{"formula": "Hf2TiCN2", "sg": "I4mm", "case": "-1% biaxial strain in the (001) plane", "xc": "PBEsol", "a [Å]": 3.122, "lattice parameter c [Å]": 13.38, "crystal density [g/cm³]": 11.33, "mean nearest-neighbour (NN) spacing [Å]": 2.175, "minimum first-shell distance around Hf [Å]": 2.180, "maximum first-shell bond length around hafnium [Å]": 2.361}
{"formula": "In5Ga3P3Sb5", "sg": "Pm", "xc": "r²SCAN", "a [Å]": 7.538, "b-axis length [Å]": 4.345, "lattice parameter c [Å]": 14.44, "crystal density [g/cm³]": 5.291, "mean nearest-neighbour (NN) spacing [Å]": 2.575, "cell angle beta (conventional cell) [°]": 99.85}
{"formula": "SbNbC2", "sg": "P6_3mc", "case": "at 1 GPa", "xc": "PBE+D3(BJ)", "a [Å]": 3.379, "lattice parameter c [Å]": 14.19, "crystal density [g/cm³]": 5.649, "mean nearest-neighbour (NN) spacing [Å]": 2.089, "mean distance d_avg of the 3 nearest atoms from the Sb site [Å]": 2.211}
{"formula": "GeSiO4", "sg": "P321", "case": "-2.4% biaxial strain in the (0001) plane", "xc": "r²SCAN", "a [Å]": 4.982, "lattice parameter c [Å]": 8.955, "crystal density [g/cm³]": 2.842, "mean nearest-neighbour (NN) spacing [Å]": 1.659, "minimum first-shell distance around Ge [Å]": 1.717, "maximum first-shell bond length around germanium [Å]": 1.740}
{"formula": "rock-salt ZnO", "case": "+1% biaxial strain in the (111) plane", "xc": "PBE", "a [Å]": 4.356, "crystal density [g/cm³]": 6.543, "mean nearest-neighbour (NN) spacing [Å]": 2.178, "minimum first-shell distance around O [Å]": 2.178, "maximum first-shell bond length around oxygen [Å]": 2.178, "lattice strain Δd/d0 of the (111) planes [%]": -0.807, "observed": "unstrained ZnO (NaCl type, Fm-3m): a = 4.28 Å; unstrained ZnO (rock salt, Fm-3m): density 6.91 g/cm³"}
{"formula": "MnFeCo6", "sg": "P4/mmm", "xc": "PBEsol", "a [Å]": 3.463, "lattice parameter c [Å]": 6.925, "crystal density [g/cm³]": 9.287, "mean nearest-neighbour (NN) spacing [Å]": 2.431, "minimum first-shell distance around Co [Å]": 2.425, "maximum first-shell bond length around cobalt [Å]": 2.472}
{"formula": "SnTiMoTe6", "sg": "Cm", "case": "-1% biaxial strain in the (001) plane", "xc": "rev-vdW-DF2", "a [Å]": 14.55, "b-axis length [Å]": 3.695, "lattice parameter c [Å]": 9.246, "crystal density [g/cm³]": 7.038, "mean nearest-neighbour (NN) spacing [Å]": 2.777, "minimum first-shell distance around Sn [Å]": 2.943}
{"formula": "Fe4CoGeC2", "sg": "I4/mcm", "xc": "PBE", "a [Å]": 5.592, "lattice parameter c [Å]": 9.883}
{"formula": "GeSiCSn", "sg": "Cm", "case": "at 5 GPa", "xc": "r²SCAN", "a [Å]": 12.99, "b-axis length [Å]": 3.079, "lattice parameter c [Å]": 6.997, "crystal density [g/cm³]": 5.624, "mean nearest-neighbour (NN) spacing [Å]": 2.070, "minimum first-shell distance around Ge [Å]": 2.374}
{"formula": "Sr2HfSnO6", "sg": "I4/m", "case": "-0.5% biaxial strain in the (001) plane", "xc": "PBEsol", "a [Å]": 5.670, "lattice parameter c [Å]": 8.246, "crystal density [g/cm³]": 7.122, "mean nearest-neighbour (NN) spacing [Å]": 2.160, "minimum first-shell distance around O [Å]": 2.051, "maximum first-shell bond length around oxygen [Å]": 2.066}
{"formula": "TlInClBr", "sg": "P4mm", "case": "+2% uniaxial strain along [001]", "xc": "PBE", "a [Å]": 3.965, "lattice parameter c [Å]": 8.178, "crystal density [g/cm³]": 5.612, "mean nearest-neighbour (NN) spacing [Å]": 3.252, "minimum first-shell distance around Cl [Å]": 3.211, "maximum first-shell bond length around chlorine [Å]": 4.093}
{"formula": "Fe3Co4Pt", "sg": "Cmmm", "case": "+1.2% uniaxial strain along [001]", "xc": "PBEsol", "a [Å]": 5.988, "b-axis length [Å]": 7.901, "lattice parameter c [Å]": 3.934, "crystal density [g/cm³]": 10.68, "mean nearest-neighbour (NN) spacing [Å]": 2.436, "minimum first-shell distance around Pt [Å]": 2.478}